Simulation summary

r²SCAN+rVV10 predicts that the reaction B(C2H5)3(g) → B(C2H5)2* + C2H5* (dissociative adsorption; B(C2H5)2 goes to the N atom and C2H5 to the Al atom) at two bonded surface atoms (bare Al and bare N) on clean AlN(11-20) (1.07 nm² cell) has a length of the newly formed B–N bond in the product of 1.43 Å and a length of the newly formed C–Al bond in the product of 1.98 Å.